DFT results

| Formula | Space group | Method | Remark | Result |
|---|---|---|---|---|
| AlCoU | No. 189 | DFT-r2SCAN | - | g(EF) 0.80 per eV per atom |
| Dy4B4O11F2 | No. 15 | DFT-HSE06 | 4f levels left out | calculated smallest valence-to-conduction band separation at the same k-point 7.43 eV |
| TaRb2Po3O12 | No. 166 | DFT-r2SCAN | - | imaginary dielectric function ε2 (interband only) at 3 eV 3.1; imaginary dielectric function ε2 (interband only) at 5 eV 1.4 |
| YNbO4 | C2/m | r2SCAN shifted to the HSE06 gap | - | photon energy at which the direct absorption coefficient reaches 1 μm⁻¹ 5.44 eV; calculated absorption onset relative to the band gap 0.57 eV; photon energy at which the direct absorption coefficient reaches 10 μm⁻¹ 5.49 eV; absorption coefficient at 589 nm from direct transitions 0.00 per μm; photovoltaic efficiency limit of a 0.5 μm film from direct optical transitions 0.0 % |
| Zr3HfSe6 | No. 12 | DFT-r2SCAN | - | intraband plasma frequency 3.69 eV; RMS Fermi velocity 4.97 ×10⁵ m/s; ρ·λ 19.4 ×10⁻¹⁶ Ω m²; plasma frequency along the direction where it is lowest 2.68 eV; maximum Drude plasma frequency 4.14 eV; resistivity–mean free path product along the best axis 16.4 ×10⁻¹⁶ Ω m² |
| FePdAu | I4mm | DFT-r2SCAN | - | intraband plasma frequency 6.43 eV; RMS Fermi velocity 5.68 ×10⁵ m/s; ρ·λ 8.81 ×10⁻¹⁶ Ω m²; plasma frequency along the direction where it is lowest 6.25 eV; maximum Drude plasma frequency 6.53 eV; resistivity–mean free path product along the best axis 8.01 ×10⁻¹⁶ Ω m² |
| Ru2HgTlO8 | No. 12 | r2SCAN shifted to the HSE06 gap | - | n(0) 3.88; high-frequency dielectric constant 15.1; index of refraction at 589 nm 2.47; birefringence Δn at long wavelengths 1.498; Δn at 589 nm 0.835; photon energy at which the direct absorption coefficient reaches 1 μm⁻¹ 0.54 eV |
| ZnGa2Al4 | R-3m | DFT-r2SCAN | metallic, and in good metals electrons carry most of the heat | Pugh's ductility index (B/G) 3.76; longitudinal speed of sound 4.87 km/s; transverse acoustic velocity 2.16 km/s; average sound speed v_avg 2.44 km/s; ΘD 288 K; minimum lattice thermal conductivity κ_min 0.80 W/(m K) |
| Co4Y2Ba6O15 | No. 13 | r2SCAN+U | - | ΔHf -2.56 eV/atom |
| Hf2ZrTaN | P4/mmm | DFT-r2SCAN | - | Hf 5d partial density of states at the Fermi level per eV per Hf atom 0.41; Zr 4d partial density of states at the Fermi level per eV per Zr atom 0.43; Ta 5d partial density of states at the Fermi level per eV per Ta atom 0.86; N 2p partial density of states at the Fermi level per eV per N atom 0.027 |
| Mg4Pd2InGa | P-6m2 | DFT-r2SCAN | - | real relative permittivity (n² − k²) at 633 nm -5.2; absorptive part ε2 of the complex permittivity for 633 nm light 21 |
| Al4NiCa2Ge2 | No. 139 | DFT-r2SCAN | - | Ca-site Vzz 0.99 ×10²¹ V/m²; EFG asymmetry parameter η at the Ca site 0.00; Ca NQCC (absolute value) 0.976 MHz; highest Ca NQR frequency 0.209 MHz; Ni-site Vzz -0.03 ×10²¹ V/m²; Al-site Vzz 3.09 ×10²¹ V/m² |
| FeClO2 | P2/c | r2SCAN+U shifted to the HSE06 gap | - | n(0) 2.57; high-frequency dielectric constant 6.59; index of refraction at 589 nm 2.90; birefringence Δn at long wavelengths 1.019; Δn at 589 nm 1.307; photon energy at which the direct absorption coefficient reaches 1 μm⁻¹ 2.29 eV |
| MoTa4Ba3O15 | No. 127 | DFT-HSE06 | - | calculated VBM–CBM gap 0.00 eV |
| Pt7ZrCa2P3 | No. 119 | DFT-r2SCAN | - | mean interband ε″ (800–2500 nm) 29 |
| Cs2Sc2TeSe3 | P3m1 | r2SCAN+rVV10 | - | 5p-projected electron count per Cs site in the occupied bands 6.0; mean energy of the filled cesium 5p states measured from the valence band edge -9.47 eV; 3d-projected electron count per Sc site in the occupied bands 1.6; 5s-projected electron count per Te site in the occupied bands 1.8; mean energy of the filled tellurium 5s states measured from the valence band edge -10.55 eV; 5p-projected electron count per Te site in the occupied bands 4.9 |